Computed values

Compound & Symmetry & Method & Remark & Excess enthalpy over a mechanical mixture of Cmcm ZrRh and Cmcm ZrRu [meV/atom] \\
\hline
Zr4Ru3Rh & Amm2 & HSE & doubtful: the cell and its end members may not have kept one structure & 12.65 \\
Zr4RuRh3 & Amm2 & HSE & doubtful: the cell and its end members may not have kept one structure & -30.09 \\